Computed values

According to DFT (r2SCAN), orthorhombic BaPd3In2 in Cmcm, #63 has an absorption cross section per unit volume of a small sphere in water from 400 to 700 nm of 26 μm²/μm³ and an absorption cross section per unit volume of a small sphere in water from 700 to 1350 nm of 4.8 μm²/μm³. According to DFT (r2SCAN), hexagonal Rb2Mo3O9(SeO3) in P6_3, #173 has a ratio of bulk modulus to shear modulus of 2.33, a longitudinal acoustic velocity of 4.03 km s⁻¹, a shear-wave speed c_s of 2.11 km s⁻¹, a mean sound speed of 2.36 km s⁻¹, a T_Debye of 281 K and an amorphous limit of the lattice thermal conductivity of 0.74 W/mK. According to DFT (r2SCAN), triclinic CsAsBrF3 in P-1, #2 has an elastic stiffness constant C45 of -0.7 GPa, an elastic stiffness constant C46 of -0.8 GPa and an elastic stiffness constant C56 of 0.1 GPa. At the DFT (r2SCAN) level, orthorhombic CeTc4P2 in Cmmm, #65 shows an E_f of -0.8 eV atom⁻¹. At the DFT (r2SCAN) level, tetragonal Y2Ta2GeSi in P4mm, #99 shows a N(E_F) including spin-orbit coupling of 0.32 per eV per atom. At the DFT (r2SCAN) level, recoil-free γ-ray resonance absorption by tin-119 in orthorhombic La12Ga5Sn in Immm, #71 shows an isomeric shift of Sn referred to CaSnO3 or SnO2 of 1.83 mm/s, a Sn quadrupole splitting of -0.77 mm/s, an EFG tensor eigenvalue V_zz for Sn of 9.25 ×10²¹ V/m² and a η of the EFG at Sn of 0.19. At the r²SCAN+rVV10 level, PtRhSe4 in C2/m shows a Pt 5d PDOS per atom integrated over occupied states of 8.4, a platinum 5d band centre (filled states only, Fermi level at zero) of -3.99 eV, a Rh 4d PDOS per atom integrated over occupied states of 8.0, a rhodium 4d band centre (filled states only, Fermi level at zero) of -2.54 eV, a Se 4p PDOS per atom integrated over occupied states of 4.2 and a selenium 4p band centre (filled states only, Fermi level at zero) of -3.47 eV. At the r²SCAN shifted to the HSE06 gap level, monoclinic Sn4O(PO4)2 in P2_1/c, #14 shows a refractive index n for 589 nm light polarised at 7° to the c axis of 2.02, a refractive index n for 589 nm light polarised nearly normal to the b–c plane of 2.05 and a b-axis refractive index at 589 nm of 2.07. At the DFT (r2SCAN) level, Sr8Si11 in Imm2 shows an electronic density of states at the Fermi level N(E_F) of 0.47 per eV per atom. At the r²SCAN shifted to the HSE06 gap level, Li2PdRh2O6 in C2/m shows a long-wavelength refractive index of 2.67, an ion-clamped dielectric constant of 7.14, a refractive index at 589 nm of 3.16, a long-wavelength birefringence of 0.567, a birefringence at a wavelength of 589 nm of 1.042 and an E_onset (direct absorption, α = 1/μm) of 2.00 eV. According to r²SCAN+U, triclinic Sr2Co3O8 in P-1, #2 has a net magnetization of 0.1 μB/atom. According to r²SCAN+rVV10, monoclinic HoBiI6 in C2, #5 has an electron m* at 4° relative to [101] of 0.58 m0, an electron effective mass along b of 2.8 m0 and an electron m* at 3° relative to [10−1] of 3.1 m0. According to DFT (r2SCAN), tetragonal Sr2AgAu3Al4 in P-4m2, #115 has a CIE 1976 lightness of 85, a color coordinate a* of -1, a yellowness (b*) of 1 and a chroma C* of 1. At the r²SCAN+U level, monoclinic Cs2PuO2Cl4 in C2/m, #12 shows an EFG tensor eigenvalue V_zz for Cs of -2.59 ×10²¹ V/m², a η of the EFG at Cs of 0.32, a Cs quadrupolar coupling constant C_Q (absolute value) of 0.215 MHz, a highest NQR transition frequency for Cs of 0.046 MHz, an EFG tensor eigenvalue V_zz for O of 2.97 ×10²¹ V/m² and a η of the EFG at O of 0.07. According to DFT (r2SCAN), tetragonal CoNiPdPt in I-4m2, #119 has a calculated SOC-corrected band gap of 0.00 eV. According to DFT (r2SCAN), trigonal Y6MnSi2S14 in P3, #143 has a modulus of rigidity of 35.9 GPa, a Young modulus of 92.2 GPa, a negative ratio of transverse to axial strain of 0.29, a ρ of 3.80 g/cm3, a bulk modulus under hydrostatic loading of 71.4 GPa and an A^U of 0.73.